crystal  space group  case  theory  remark  result
BaZn2Bi2  I4/mmm  -  DFT-r2SCAN  -  density of states within about 0.4 eV of the Fermi level 0.255 states/eV per atom
Sr5InGe2  Fmmm  -  DFT-PBEsol  -  density of states within about 0.4 eV of the Fermi level 0.758 states/eV per atom
A15 Mo3Pt  Pm-3n  W_{Mo} center, 1 out of 24  r2SCAN+SOC  -  density of states within about 0.4 eV of the Fermi level 0.966 states/eV per atom
Sc5Co2As  Fmmm  Pb_{As} center, 1 out of 4  r2SCAN+SOC  -  density of states within about 0.4 eV of the Fermi level 0.941 states/eV per atom
In9SnBi2  P4/mmm  neutral Sn_{Bi} center, supercell of 24 atoms  DFT-r2SCAN  doubtful: the cells may differ in a second way, such as a distortion that only some of them made, so their differences needn't come from the stated change  density of states within about 0.4 eV of the Fermi level 0.460 states/eV per atom
ZrAu  P4/nmm  In_{Au} center, 1 out of 16  DFT-PBEsol  -  density of states within about 0.4 eV of the Fermi level 0.537 states/eV per atom
MgCr6P4  P-6m2  -  DFT (LDA)  -  density of states within about 0.4 eV of the Fermi level 1.054 states/eV per atom; spin polarisation near the Fermi level -1.26 %; largest spin moment on one atom 0.368 μB
Y5Sb3  P63/mcm  neutral Y vacancy (8-fold site), 32-atom cell  r2SCAN+SOC  -  density of states within about 0.4 eV of the Fermi level 0.691 states/eV per atom